{"compound": "hydroxylated α-cristobalite SiO2(101) with 4.9 single silanols per nm²", "system": "reaction O-SiMe2(NMe2)* + MeOH → O-SiMe2(OMe)* + HNMe2 (co-reactant's ligand exchange; following O-H* + SiMe2(NMe2)2 → O-SiMe2(NMe2)* + HNMe2; the grafted Si is bonded to one O of the surface), periodic surface cell, 1.63 nm²", "method": "RPBE//r2SCAN+rVV10", "remark": "not checked against measurements; includes a rearrangement after desorption; the by-product is still bonded", "E_des of the gaseous product [eV]": -1.59}
{"compound": "Cl-terminated Si(001)-(2×1) under −3.0% in-plane strain", "system": "reaction GeH4(g) + Cl* → H* + GeH3Cl(g) (exchange with a surface group; the two bonds swap partners) at a surface Si atom, periodic surface cell, 2.22 nm²", "method": "HSE06-D3(BJ)//r2SCAN+rVV10", "remark": "not checked against measurements; includes a rearrangement after desorption", "E_des of the gaseous product [eV]": -0.14}